| Crystal | Symmetry | System | Functional | Remark | Result |
|---|---|---|---|---|---|
| tantalum disulfide | - | nanosheet, +4% biaxial strain in its plane | DFT-PBE | without LO-TO splitting | ω_max(Γ) 376 cm⁻¹ |
| In₄P₃N | P4̄3m | -1.6% biaxial strain in the (001) plane | DFT-PBE | doubtful | near-Fermi-level density of states (DOS, window half-width ≈ 0.2 eV) 0.032 states/eV per atom |